Simulation summary

Q: What does vdW-DF-C09 give for the (11-20) surface of RuIr2Si2 (P-3m1) (11.9 Å film) (remark: doubtful: it includes the strain energy of another functional's geometry)?
A: The surface energy γ is 2.71 J/m².

Task: estimate the HSE06 hybrid DFT result for the (110) surface of Ir2InGa (P4/mmm) (6.3 Å film) (remark: doubtful: it includes the strain energy of another functional's geometry).
Answer: surface energy γ 1.79 J/m²

Q: What does r2SCAN meta-GGA give for ScAuIn (101̄0) (No. 194) (8.3 Å film)?
A: The surface energy γ is 1.30 J/m².

Task: estimate the HSE06 hybrid DFT result for the (010) surface of CsAsH2 (Cm) (5.9 Å film).
Answer: surface energy γ 0.12 J/m²

Q: What does PET-MAD-S 1.6 (machine-learned potential) give for Ag₇Al₃ (110) (No. 25) (9.4 Å film)?
A: The surface energy γ is 0.82 J/m².

Q: What does HSE06 hybrid DFT give for Co₄Ga₃Al (110) (No. 123) (8.0 Å film) (remark: doubtful: it includes the strain energy of another functional's geometry)?
A: The surface energy γ is 1.93 J/m².

Task: estimate the r2SCAN meta-GGA result for CaPtP (110) (No. 26) (3.8 Å film).
Answer: surface energy γ 1.09 J/m²

Task: estimate the DFT (PBEsol) result for the (11-20) surface of Fe2Co2Ni (R3m) (3.7 Å film).
Answer: surface energy γ 2.74 J/m²

Task: estimate the SevenNet-0 (machine-learned potential) result for Ag₂ZnF₅ (001) (No. 63) (10.6 Å film).
Answer: surface energy γ 0.15 J/m²

Task: estimate the r2SCAN meta-GGA result for fluorite-type uranium dinitride (111) (9.0 Å film).
Answer: surface energy γ 1.20 J/m²

Q: What does r²SCAN+rVV10 give for ferrous tantalate (010) (No. 12) (5.6 Å film) (remark: doubtful: it includes the strain energy of another functional's geometry)?
A: The surface energy γ is 1.31 J/m².

Q: What does DFT (PBEsol) give for the (010) surface of NaGaO2 (Pna21) (10.8 Å film)?
A: The surface energy γ is 1.14 J/m².

Task: estimate the r²SCAN+SOC result for the (10-10) surface of Sc8Te (P-62m) (7.2 Å film) (remark: doubtful: it includes the strain energy of another functional's geometry).
Answer: surface energy γ 1.41 J/m²

Task: estimate the HSE06 hybrid DFT result for the (001) surface of HfZr2Rh3 (Immm) (14.9 Å film) (remark: doubtful: it includes the strain energy of another functional's geometry).
Answer: surface energy γ 1.65 J/m²

Task: estimate the r²SCAN+D3(BJ)-ATM+SOC result for AuCu₅Sn₆ (112̄0) (No. 148) (10.8 Å film) (remark: doubtful: it includes the strain energy of another functional's geometry).
Answer: surface energy γ 0.99 J/m²

Task: estimate the HSE06 hybrid DFT result for Mg₃Au₂Zn (110) (No. 123) (11.7 Å film) (remark: doubtful: it includes the strain energy of another functional's geometry).
Answer: surface energy γ 0.83 J/m²

Q: What does r2SCAN meta-GGA give for Y₅CuIn₄ (110) (No. 123) (7.4 Å film)?
A: The surface energy γ is 0.97 J/m².

Q: What does DFT (PBEsol) give for the (110) surface of tetragonal GeP (I4mm) (5.0 Å film)?
A: The surface energy γ is 0.55 J/m².

Task: estimate the r²SCAN+SOC result for Nb₂Ru (101̄0) (No. 164) (3.9 Å film) (remark: doubtful: it includes the strain energy of another functional's geometry).
Answer: surface energy γ 2.66 J/m²

Q: What does PBEsol+U give for the (001) surface of SrAgCrTe3 (P21/m) (9.4 Å film) (remark: doubtful: it includes the strain energy of another functional's geometry)?
A: The surface energy γ is 0.38 J/m².

Task: estimate the HSE03 result for Rh₃Cu (100) (No. 139) (5.6 Å film) (remark: doubtful: it includes the strain energy of another functional's geometry).
Answer: surface energy γ 2.18 J/m²

Q: What does TPSS give for the (110) surface of Mg3BN3 (P4/mmm) (4.4 Å film) (remark: doubtful: it includes the strain energy of another functional's geometry)?
A: The surface energy γ is 0.75 J/m².

Q: What does EAM (force field) give for TaCo₃ (100) (No. 139) (3.6 Å film)?
A: The surface energy γ is 2.29 J/m².

Q: What does DFT (PBEsol) give for Cu₂HfS₂Se (001) (No. 12) (13.3 Å film)?
A: The surface energy γ is 0.45 J/m².